Within r²SCAN+rVV10, Si-doped Pbcn HfO<sub>2</sub> (6.25 cat.% Si) (clamped to the polar phase's (001) plane at -3% biaxial strain, in its own lowest orientation, one quasi-random Hf30Si2O64 cell) is found to have an ECN of Si of 5.8, an average bond length of Si of 1.819 angstrom, an ECN of Hf of 5.8, an average bond length of Hf of 2.074 angstrom, an ECN of O of 2.8 and an average bond length of O of 2.045 angstrom.
Si-doped polar orthorhombic ZrO<sub>2</sub> (Pca2₁) with Si on 6.25% of cation sites (clamped to the polar phase's (001) plane at +3% biaxial strain, in its own lowest orientation, one quasi-random Zr30Si2O64 cell) was studied in r²SCAN+rVV10 (remark: the best-oriented polar phase is strongly distorted), where its ECN of Si equals 4.5, its average bond length of Si equals 1.712 angstrom, its ECN of Zr equals 6.0, its average bond length of Zr equals 2.127 angstrom, its ECN of O equals 2.8 and its average bond length of O equals 2.077 angstrom.
antipolar orthorhombic (Pbca) Hf0.5Zr0.5O2 with Si on 6.25% of the cation sites (clamped to the polar phase's (001) plane at 0% biaxial strain, in its own lowest orientation, one quasi-random Hf15Zr15Si2O64 cell) was studied in r²SCAN+rVV10, where its ECN of Si equals 3.9, its average bond length of Si equals 1.679 angstrom, its ECN of Hf equals 6.7, its average bond length of Hf equals 2.138 angstrom, its ECN of Zr equals 6.7 and its average bond length of Zr equals 2.149 angstrom.